Simulation summary

According to HSE06, Si on C's site next to Ti on Si's site in 4H-SiC in P63mc (4H polytype, charge +3, spin 1/2, on the quasi-cubic site of C and the quasi-cubic site of Si, about Cs symmetry, nucleus: Si with 4 C at 1.88 to 1.91 Å, 5.08 Å from the atom with the most spin, mean of 2 alike) (remark: the ground state is unsure) has a net spin on the atom (in its Voronoi cell) of 0.013 electrons, a net s spin on the atom (in its PAW sphere) of 0.002 electrons, a net p spin on the atom (in its PAW sphere) of 0.006 electrons and a net d spin on the atom (in its PAW sphere) of 0.002 electrons. According to r2SCAN on HSE06 geometries, the tungsten-scandium pair (W_Hf–Sc_Hf) in m-HfO2 (charge -1, spin 1, about C1 symmetry, nucleus: Hf with 7 O at 2.05 to 2.25 Å, 3.41 Å from the atom with the most spin) has a net spin on the atom (in its Voronoi cell) of 0.006 electrons.